First-principles data

Within vdW-DF3-opt2, the (100) surface of GaAl4As5 in I-4m2 (8.0 Å film) (remark: doubtful: it includes the strain energy of another functional's geometry) is found to have a specific surface energy of 0.86 J/m².